Calculated properties

Formula  Case  Method  Remark  Zr 3d5/2 binding energy (referenced to the vacuum level of the adsorbate-free surface, calibrated to one measured line) [eV]
bare monoclinic ZrO2(-111)  surface Zr atom (bonded to 5 O, and to O of the adsorbate; 1.1 Å below the adsorbate-free surface's top heavy atom) beside intact adsorbed CF3COOH, coverage 0.75 per nm²  PBEsol ΔSCF on r²SCAN+rVV10 geometries  its lab check passed, but had no case like this; its calibration, in a metal, may not carry over; at best metastable, as a reacted form is lower; a bond of the surface opens; less sure for a transition metal in a compound  186.36